DFT results

r2SCAN run on Ru-for-Sc substitution at the CSL interface of Al3Sc(111) and N-terminated TiN(111), most energetically favourable site, 1 impurity atom per 0.87 nm², cell matching 1:4, misorientation 0°, strain on TiN -3.4%/-3.4% (remark: an idealized interface, with no sites tried inside the TiN) finished: closest Ru-Al separation at the solute atom = 2.51 Å, Ru solute charge from Bader analysis = -2.69 e, Voronoi atomic volume of segregated Ru = 15.8 Å^3